DFT results

| compound | space group | case | method | remark | top optical phonon [cm⁻¹] |
|---|---|---|---|---|---|
| Rb2PbCd2Te4 | C2/m, monoclinic | - | HISS | without LO-TO splitting | 166 |
| SrLiSb | P-6m2, hexagonal | using the SrLiBi cell parameters | optB88-vdW | without LO-TO splitting | 342 |
| LaLuS3 | Cmcm | - | PBEsol | without LO-TO splitting | 353 |
| Pd2B | Pnnm, orthorhombic | biaxially strained by -2.4% in the (100) plane | PET-MAD-S 1.6 (machine-learned potential) | without LO-TO splitting | 596 |
| TiVZn4 | F-43m | - | MACE-MPA-0 (machine-learned potential) | not the ground state; without LO-TO splitting | 319 |
| BaMgAg2V2O8 | P-3, trigonal | - | PET-OMAD-S (machine-learned potential) | without LO-TO splitting | 856 |
| RbLi2Sb | R-3m, rhombohedral | - | PBEsol+D3(BJ) | without LO-TO splitting | 404 |
| PbHg2Zn2Se5 | I-4m2 | - | r2SCAN | without LO-TO splitting | 206 |